DFT results

r²SCAN predicts that γ-SrRh2As2 has a density of 7.39 g/cm³, an energy above competing phases of -17 meV/atom, a cohesive energy of 4.57 eV/atom and a states at Fermi level of 0.63 per eV per atom.